{"formula": "N-decorated V_O near the interface between the (100) face of orthorhombic HfO2 and amorphous SiO2", "case": "at a depth of 0.7 Å in orthorhombic HfO2, measured from interface 1", "xc": "DFT (r2SCAN)", "remark": "one site in one model; the same calculation in HSE06 missed its lab check", "Fermi energy, from the orthorhombic HfO2 VBM, at which charge states +2 and +1 are equally stable [eV]": 1.58, "Fermi energy, from the orthorhombic HfO2 VBM, at which charge states +1 and 0 are equally stable [eV]": 1.87, "Fermi energy, from the orthorhombic HfO2 VBM, at which charge states 0 and -1 are equally stable [eV]": 2.18}
{"formula": "amorphous Ga-Zn mixed oxide with a molar Ga-to-Zn ratio of 2:1", "case": "O atom (bonded to 3 Ga; 3.08 Å from the defect) at interstitial H (charge -1; as H on metal; nearest metals Ga at 1.6 Å, Zn at 1.9 Å, Ga at 3.0 Å, Ga at 3.3 Å and Ga at 3.6 Å)", "xc": "DFT (r2SCAN)", "remark": "not checked against measurements; a learned potential made the glass; usually not the lowest form at this charge; includes a lasting rearrangement of the glass; without the cell's charged background, about 0.2 eV higher per unit of positive charge; with the core hole its sign may differ", "initial-state O 1s core-level binding energy shift relative to the O average in the defect-free film [eV]": 0.35, "initial-state O 1s core-level binding energy shift relative to the same atom in the defect-free structure [eV]": 0.02}
{"formula": "polar orthorhombic (Pca21) ZrO2 with Ce on 12.5% of the cation sites", "case": "uniform cation-plane-crossing switching path through Pbcm (oxygen crosses), (001) film, ε_biax = 0%, one quasirandom Zr28Ce4O64 cell", "xc": "HSE06 on r2SCAN+rVV10 geometries", "remark": "not checked against measurements", "polarization reversal barrier [meV per formula unit]": 166.0}
{"formula": "Nb3/Ta(110)", "case": "lowest-energy geometry found, no chemical reaction with the support", "xc": "RPBE", "remark": "the same calculation in r2SCAN+rVV10 missed its lab check", "average adatom–adatom binding energy per atom of the cluster, isolated-adatom reference (positive = attractive) [eV]": 0.48, "energy required to detach a single atom from the cluster onto the bare surface as an isolated adatom [eV]": 0.74, "E/atom above the bulk metal [eV]": 0.46, "Eb/n relative to isolated gas-phase atoms (positive = bound) [eV]": 5.92}
{"formula": "luzonite-type Ga0.75Al0.25As", "case": "S dopant on an As site, ordered alloy, chemical potentials referenced to the elemental phases", "xc": "rev-vdW-DF2 with HSE06 band edges", "remark": "not checked against measurements", "defect formation enthalpy with the Fermi energy at midgap [eV]": -0.34, "equilibrium charge state for a mid-gap Fermi level [e]": 1}
{"formula": "aqueous oxidation of the Ge-H bond of Ge(GeH3)3-H (a cluster model of germanium) by peracetic acid with HF", "case": "3 extra waters included explicitly, relative to the preassociated etchant at 1 M, single-step oxidation path", "xc": "ωB97M-V/C-PCM//B3LYP-D4", "remark": "this method missed its lab check", "relative Gibbs energy of the pre-reactive complex (25 °C, separated reactants as zero) [kJ mol⁻¹]": 39.7, "Gibbs free energy of the product complex relative to the separated reactants at 25 °C [kJ mol⁻¹]": -327.9}
{"formula": "4H-SiC(0001), with one OH on each top Si atom", "case": "ordered monolayer of the aminosilane C15H35NOSi (O-H* + R-SiMe2(NMe2) → O-SiMe2R* + HNMe2, R = 11-hydroxyundecyl), 3.05 molecules per nm², 1 per cell", "xc": "optB88-vdW on rev-vdW-DF2 geometries", "remark": "not checked against measurements; on the hexagonally stacked one of this polytype's two terraces", "monolayer formation energy per molecule from the uncoated substrate and the vapor (negative values favorable) [eV]": -1.43}
{"formula": "beta-gallium oxide", "sg": "C2/m, No. 12", "case": "C-Hf pair (C_O–Hf_Ga), ground-state configuration in each charge state", "xc": "DFT (r2SCAN)", "remark": "the pair may not be bound; not checked against measurements", "relaxation volume for q = +1, EF at the VBM [Å3]": 11.5, "relaxation volume of the defect with charge +1, electron chemical potential at the CBM [Å3]": 18.7, "change in formation energy per unit tensile biaxial strain in the (001) plane for charge state +1 with the Fermi level at the valence band maximum [meV/%]": -358, "dE_f/dε (uniaxial stress ∥ [100], tensile ε > 0, q = +1, EF = E_VBM) [meV/%]": -132}
{"formula": "glassy ZnSnO3", "case": "reaction Zn-O + H2O → Zn-OH + H-O of one molecule with one Zn-O bond, one 2.06-Å bond chosen as typical, the Zn under attack bonded to 5 O, the departing O to 2 Sn and 2 Zn at 104°, 109° and 110° to that bond, in the reacted structure", "xc": "r2SCAN+rVV10", "remark": "a learned potential made the glass; other bonds change too", "Bader charge on Zn at the site of attack [e]": 1.31, "atoms-in-molecules (AIM) net charge of the leaving oxygen [e]": -1.27, "partial charge (Bader) on the molecule's O [e]": -1.27, "transferred-H Bader charge [e]": 0.63}
{"formula": "H interstitial at Si3N4/polar Al0.25Ga0.75N interfaces", "case": "N-face Al0.25Ga0.75N(000-1)/a-Si3N4 interface 2, 5.7 Å inside the Si3N4, first shell of 1 N for defect charge +1 and 1 Si for -1", "xc": "hybrid DFT (HSE06)", "remark": "one site in one model; shallow levels aren't counted; the defect moves or rebonds away from this site; its depth differs with its charge", "preferred charge state in the p-type limit (Fermi level at the Al0.25Ga0.75N VBM) [e]": 1, "equilibrium charge state with EF at the conduction band edge of Al0.25Ga0.75N [e]": -1}
{"formula": "aqueous cleavage of the Si-H bond of SiH-H on an edge of a ten-atom cage cut from silicon and capped with H, as on a (100) face (a cluster model of silicon) by acid hydrolysis with H3O⁺", "case": "adduct-free direct pathway, 1 M etchant, 3 added explicit waters", "xc": "PBE0-D3(BJ)/SMD//B3LYP-D4", "remark": "this method missed its lab check; probably too high, as the hydronium must stay beside the bond", "relative Gibbs energy of the pre-reactive complex (25 °C, separated reactants as zero) [kJ mol⁻¹]": 30.8, "Gibbs free energy of activation for Si–O bond formation, Si–H bond cleavage and 2 H transfers at 25 °C relative to the separated reactants [kJ mol⁻¹]": 128.9, "Gibbs free energy of the product complex relative to the separated reactants at 25 °C [kJ mol⁻¹]": -5.1}
{"formula": "amorphous In-Zn mixed oxide with a molar In-to-Zn ratio of 1:2", "case": "O atom (bonded to 2 In and 1 Zn; to 2 In and 2 Zn without the defect; 2.74 Å from the defect) at an O vacancy with one H 2.6 Å away (charge -1; as H on metal; the missing O was bonded to 2 In and 1 Zn; the metals nearest to the vacant site are Zn at 1.7 Å, In at 1.7 Å, In at 1.9 Å, In at 3.2 Å and Zn at 3.7 Å)", "xc": "HSE06 on r2SCAN geometries", "remark": "such values missed their lab check; a learned potential made the glass; metals trap two of the electrons, and in HSE06 such forms are almost never as stable as charge +1", "nuclear quadrupole coupling constant C_Q of ¹⁷O [MHz]": 4.92}